Simulation summary

When the (100) surface of AlCu in C2/m (17.3 Å film) is calculated with DFT (PBE), the surface energy γ is 0.82 J m⁻². We ran DFT-LDA on the (111) surface of Cu in Fm-3m (16.5 Å film) (remark: doubtful: it includes the strain energy of another functional's geometry) and found that its surface energy γ is 1.75 J m⁻². Measurements on Cu (fcc, Fm-3m) find a mean surface energy of 1.7 J/m². We ran DFT (PBE) on the (100) surface of ZrO2 in P42/nmc (5.4 Å film) and found that its surface energy γ is 1.58 J m⁻². Experiment gives ZrO2 (tetragonal, P42/nmc) a mean surface energy of 0.9 J/m² (powder, nanostructure, surface enthalpy, nanocrystalline, area from XRD crystallite size, oxide melt solution calorimetry). We ran PET-OMat-S (machine-learned potential) on the (001) surface of Ni3Ga2Sn2 in C2/m (4.9 Å film) and found that its surface energy γ is 0.73 J m⁻².